Computed values

With DFT (PBEsol), we obtain for NiAs-type ScTe (-0.8% [11-20] uniaxial strain) (remark: doubtful) an average Fermi velocity of 3.137 10⁵ m/s.
With PET-OMat-S (machine-learned potential), we obtain for Ti6NiPt [Pm-3, No. 200] a B0 of 140 GPa.